DFT results

Within PBEsol, the orthorhombic intermetallic VRh (1 0 0) surface [Cmmm, orthorhombic] (t_film = 11.5 Å) is found to have a surface energy of 3.21 J/m2. the orthorhombic Zr6N2O (0 0 1) surface [Pnnm, orthorhombic] (t_film = 14.6 Å) was studied in vdW-DF2 (remark: doubtful: it includes the strain energy of another functional's geometry), where its surface energy equals 1.87 J/m2. Within PET-OMAD-S (machine-learned potential), the (0 0 1) face of orthorhombic SrCuS2 (strontium copper sulfide) [Cmcm, orthorhombic] (t_film = 4.5 Å) is found to have a surface energy of 0.64 J/m2. The (110) surface of Hf2MnRh [Fm-3m] (9.0 Å film) was studied in r2SCAN (remark: doubtful: it includes the strain energy of another functional's geometry), where its surface energy equals 1.99 J/m2. Within PET-OMat-S (machine-learned potential), the trigonal ordered Cs0.5K0.5NaTe (10-10) surface [P-3m1, trigonal] (t_film = 18.5 Å) is found to have a surface energy of 0.43 J/m2. The (110) surface of TaNbMo2 [P4/mmm] (4.5 Å film) was studied in HSEsol+SOC (remark: doubtful: it includes the strain energy of another functional's geometry), where its surface energy equals 3.18 J/m2. The (0 1 0) face of monoclinic La3Pt2Ge4 (lanthanum platinum germanide) [C2/m, monoclinic] (t_film = 8.7 Å) was studied in MACE-MPA-0 (machine-learned potential), where its surface energy equals 1.04 J/m2. Within PET-MAD-S 1.6 (machine-learned potential), the monoclinic ordered Ga0.6Al0.4P0.2As0.8 (0 1 0) surface [Cm, monoclinic] (t_film = 8.0 Å) is found to have a surface energy of 0.77 J/m2. Within PET-MAD-S 1.6 (machine-learned potential), the (10-10) surface of Ti3Ir2In3 [P-62m] (12.6 Å film) is found to have a surface energy of 1.93 J/m2. the tetragonal intermetallic SrAu2Al2 (1 0 0) surface [P4/nmm, tetragonal] (t_film = 4.4 Å) was studied in r2SCAN, where its surface energy equals 0.93 J/m2. the trigonal intermetallic RuRhCoAl (11-20) surface [P3m1, trigonal] (t_film = 6.8 Å) was studied in PET-OMat-S (machine-learned potential), where its surface energy equals 2.12 J/m2. Within rigid-ion Morse (force field), the (1 1 0) face of orthorhombic SrSnO3 (strontium tin oxide) [Cmcm, orthorhombic] (t_film = 12.2 Å) is found to have a surface energy of 1.52 J/m2. Within mBEEF, the orthorhombic intermetallic RuGa2 (0 0 1) surface [Fddd, orthorhombic] (t_film = 13.0 Å) (remark: doubtful: it includes the strain energy of another functional's geometry) is found to have a surface energy of 1.82 J/m2. The (0 1 0) face of monoclinic RbVCl6 (rubidium vanadium chloride) [C2/m, monoclinic] (t_film = 13.8 Å) was studied in HSE06 (remark: doubtful: it includes the strain energy of another functional's geometry), where its surface energy equals 0.01 J/m2. Within r2SCAN, the tetragonal KNaGdTaO5 (1 0 0) surface [P4/nmm, tetragonal] (t_film = 8.5 Å) is found to have a surface energy of 0.84 J/m2. the tetragonal intermetallic CaZr4Zn5 (1 1 0) surface [P4/mmm, tetragonal] (t_film = 9.5 Å) was studied in r²SCAN+SOC (remark: doubtful: it includes the strain energy of another functional's geometry), where its surface energy equals 1.47 J/m2. The (10-10) surface of ZrRhGa [P-62m] (12.5 Å film) was studied in PBEsol, where its surface energy equals 2.18 J/m2. the tetragonal intermetallic Y2Pt2In (1 0 0) surface [P4/mbm, tetragonal] (t_film = 15.4 Å) was studied in WC (remark: doubtful: it includes the strain energy of another functional's geometry), where its surface energy equals 1.64 J/m2. the rhombohedral ordered Rb0.5Na0.5HgBr3 (11-20) surface [R-3, rhombohedral] (t_film = 10.7 Å) was studied in PET-OMat-S (machine-learned potential) (remark: doubtful: the cells may differ in a second way, such as a distortion that only some of them made, so their differences needn't come from the stated change), where its surface energy equals 0.02 J/m2. Within PBEsol, the cubic intermetallic NbRhCoGa (1 1 0) surface [F-43m, cubic] (t_film = 6.4 Å) is found to have a surface energy of 1.91 J/m2. The (11-20) surface of TaNb2VN4 [P-6m2] (5.8 Å film) was studied in MACE-MPA-0 (machine-learned potential), where its surface energy equals 2.16 J/m2. the γ-TaNO (0 0 1) surface (t_film = 19.2 Å) was studied in PBEsol, where its surface energy equals 1.26 J/m2. Within PBEsol, the monoclinic AcCN2F (0 1 0) surface [P2_1/m, monoclinic] (t_film = 8.2 Å) is found to have a surface energy of 0.67 J/m2. Within r2SCAN, the tetragonal Nb4BSi (1 0 1) surface [P4/mcc, tetragonal] (t_film = 7.6 Å) is found to have a surface energy of 2.77 J/m2.